{"compound": "α-cristobalite SiO2(101) with 4.9 single silanols per nm²", "system": "C atom (in C6H16O4V; bonded to 3 H and C; one of 4 alike) of the adsorbed product of the step O-VO(OiPr)2* + H2O → O-V(OH)2(OiPr)2* (earlier: VO(OiPr)3 binds at O-H and loses OiPr as iPrOH), coverage 0.61 per nm²", "method": "r2SCAN ΔSCF on r2SCAN+rVV10 geometries", "remark": "its lab check passed, but had no case like this; the product may have lower forms", "core-level C 1s binding energy (from the vacuum level of the adsorbate-free surface, calibrated to one measured line) [eV]": 290.14}
{"compound": "clean β-Si3N4(10-10) slab", "system": "C atom (in C2H5Zn; bonded to 3 H and C) of reacted ZnEt2 (split into C2H5Zn (on N) and C2H5 (on Si)), surface coverage 0.76 nm⁻²", "method": "HSE06 ΔSCF on r2SCAN+rVV10 geometries", "remark": "its lab check passed, but had no case like this; other products may be lower", "core-level C 1s binding energy (from the vacuum level of the adsorbate-free surface, calibrated to one measured line) [eV]": 289.89}
{"compound": "amorphous HfO2 with 6.7 OH per nm²", "system": "C atom (bonded to 3 H and N; one of 6 alike) of intact adsorbed Al(NMe2)3, coverage 0.84 per nm²", "method": "PBEsol ΔSCF on r2SCAN+rVV10 geometries", "remark": "its lab check passed, but had no case like this; one small patch, and a learned potential made the glass; at best metastable, as a reacted form is lower", "core-level C 1s binding energy (from the vacuum level of the adsorbate-free surface, calibrated to one measured line) [eV]": 289.88}